Calculated properties

## CdO2Pb (P3_121)
r2SCAN+rVV10 results
formation energy: -1.10 eV/atom